DFT results

* H2 Ra1 (Fm-3m, #225): r2SCAN volume 24 Å³ per atom
* Bi8 In3 Ir1 O28 Sb1 Ta3(1-10) slab (P1, #1): r2SCAN (remark: may be polar) surface energy 0.9 J/m²